Simulation summary

Task: estimate the r²SCAN result for Ta on Zr's site in PbZrO3 (Pbam) (remark: a lower state may be missing; the spin is unsure).
Answer: unpaired electrons (charge -4) 1

Task: estimate the r²SCAN result for a lead substitutional on aluminum (Pb(Al)) in cubic ordered Ga0.75Al0.25P (P-43m) (an ordered alloy).
Answer: unpaired electrons (charge +1) 0.0, unpaired electrons (charge 0) 1 and unpaired electrons (charge -1) 0.0

Task: estimate the r²SCAN result for a niobium substitutional on lithium (Nb(Li)) in ferroelectric lithium metatantalate (R3c) (remark: the spin is unsure).
Answer: unpaired electrons (charge +4) 0.0, unpaired electrons (charge +3) 1, unpaired electrons (charge -1) 1, unpaired electrons (charge -2) 0.0, local moment on the Nb atom (charge +3, in its PAW sphere) 0.67 μB and local moment on the Nb atom (charge -1, in its PAW sphere) 0.57 μB

Q: What does r²SCAN give for interstitial Pt in ZrSiO4 (I41/amd) (remark: the spin is unsure; a lower state may be missing)?
A: The unpaired electrons (charge -3) is 1, the unpaired electrons (charge -4) is 0.0, the local moment on the Pt atom (charge +3, in its PAW sphere) is 0.56 μB, the local moment on the Pt atom (charge +1, in its PAW sphere) is 0.62 μB and the local moment on the Pt atom (charge -3, in its PAW sphere) is 0.05 μB.

Q: What does r²SCAN give for interstitial Mn in zinc-blende CdS (F-43m) (remark: a lower state may be missing)?
A: The unpaired electrons (charge +2) is 5 and the local moment on the Mn atom (charge +2, in its PAW sphere) is 4.30 μB.

Task: estimate the r2SCAN+rVV10 result for a potassium substitutional on aluminum (K(Al)) in tetragonal ordered Ga0.5Al0.5Sb (P-4m2) (an ordered alloy).
Answer: unpaired electrons (charge 0) 0.0, unpaired electrons (charge -1) 1, unpaired electrons (charge -2) 0.0 and local moment on the K atom (charge -1, in its PAW sphere) 0.01 μB